Computed values

PET-OMAD-S (machine-learned potential) gives HfZr [P-3m1] an enthalpy of mixing ΔH_mix with respect to pure P6/mmm zirconium and P6/mmm hafnium of -2.241 meV per atom.